First-principles data

compound, symmetry, functional, result
TbLuBr3, Pbam, r2SCAN+rVV10, bulk modulus 17 GPa
LiCuZnTe2(01-18), "R3m, No. 160", DFT (r2SCAN), E_surf 0.29 J/m^2